First-principles data

r2SCAN predicts that Sc3TaC4 (space group Pm-3m) has a ΔE_f of -0.54 eV per atom.
r2SCAN predicts that Os3Ir7Al11 (space group R3m) has a volume of 13.9 Å^3/atom.
r2SCAN gives discandium carbide (space group R-3m) (remark: the magnetic order is undecided) a magnetization M of 0.06 Bohr magnetons per atom.
HSE06+D3 gives BiHgF8 (space group P-1) a magnetization M of 0.00 Bohr magnetons per atom.
the learned potential PET-MAD (at r2SCAN's structures) gives Zr3Te2 (space group I4/mmm) a MLIP formation energy of -0.835 eV per atom, a ML-potential energy above hull E_hull (own composition excluded from the hull) of 50 meV per atom and a P_MLIP (DFT cell) of 0.6 GPa.
r2SCAN gives Bi16O23 (space group P1) (no spin) a ΔE_f of -1.23 eV per atom.
r2SCAN gives copper(II) tantalate (space group P1) (remark: the magnetic order is undecided) a maximum local magnetic moment of 0.66 μ_B, a μ_0M_s of 0.11 T and an energy advantage of parallel spin alignment over the best alternative arrangement of -3 meV per magnetic atom.
r2SCAN predicts that NiInSb (space group F-43m) has a volume of 20.1 Å^3/atom.
r2SCAN+rVV10 predicts that Y2PtTe2 (space group Pn-3m) has a magnetization M of 0.00 Bohr magnetons per atom.
HSE06, as a correction to r2SCAN gives the (100) surface of Ba3PO4N (space group P21/c) an ionisation energy (IE) of the most stable crystal face calculated with HSE06 of 3.39 eV and an E_vac − E_C (HSE06) of -1.24 eV.
HSE06+D3 gives GeSi9 (space group R3m) a calculated smallest valence-to-conduction band separation at the same k-point of 1.76 eV, a calculated E_g (with SOC) of 0.84 eV and a formation energy with respect to competing phases of 16 meV per atom.
r2SCAN gives the (100) surface of cristobalite-type boron arsenate a valence band maximum below the vacuum level of 9.03 eV.
HSE06 gives AgGaP2S6 (space group P-31c) a calculated smallest valence-to-conduction band separation at the same k-point of 2.18 eV.
HSE06 with spin-orbit coupling predicts that In2ThI6 (space group P21/c) has a bandgap calculated using HSE06 with SOC of 2.83 eV, a HSE06 spin splitting at the valence band maximum of 0.000 meV, a VBM k-linear spin-splitting strength (HSE06+SOC) of 0.00 eV Å, a Rashba contribution to the spin texture at the valence band edge (HSE06) of 0.00 %, a HSE06 spin splitting at the conduction band minimum of 0.000 meV and a HSE06 linear spin-splitting constant α_CBM of 0.00 eV Å.
r2SCAN predicts that Hf10AuC8S3 (space group C2/m) has a density ρ of 11.27 g/cm^3, a formation energy with respect to competing phases of 57 meV per atom, a crystal binding energy relative to isolated atoms of 7.37 eV per atom and a total density of states (TDOS) at E_F of 0.11 per eV per atom.
the study of adsorption in HSE06+D4 (starting from r2SCAN's structures) predicts that the (001) surface of Nb3Ag (space group C2/m) (remark: on one of two sides that nearly tie) has an adsorption energy ΔE_O calculated with HSE06+D4 of 2.11 eV.
r2SCAN+rVV10 gives copper indium diselenide (space group Pbam) a magnetization M of 0.00 Bohr magnetons per atom.
r2SCAN predicts that Rh2FeAl (space group Fm-3m) has a density ρ of 8.99 g/cm^3, a formation energy with respect to competing phases of -10 meV per atom, a crystal binding energy relative to isolated atoms of 5.51 eV per atom and a total density of states (TDOS) at E_F of 0.95 per eV per atom.
HSEsol predicts that Al2HfO5 (space group Cmcm) has a static relative permittivity of 33.5.
r2SCAN predicts that Rb2NaYH6 (space group Fm-3m) has a G of 15 GPa and a Young's modulus of elasticity of 35 GPa.
the study of a defect (r2SCAN, against HSE06's band edges) gives interstitial H (H_i) in Be5CN2 (space group P63mc) a ΔE_f of the defect at midgap under optimal growth conditions for its formation of 2.26 eV.
r2SCAN+rVV10 gives MgSi20As24 (space group C2/m) a magnetization M of 0.00 Bohr magnetons per atom.
r2SCAN+rVV10 predicts that BaMn(BO3)2 (space group R-3) has a density ρ of 4.44 g/cm^3, a formation energy with respect to competing phases of 45 meV per atom and a crystal binding energy relative to isolated atoms of 6.20 eV per atom.
r2SCAN+rVV10 gives the (001) surface of Ca11LaCd10As9Se9 (space group Cm) a surface energy σ of 0.57 J m⁻².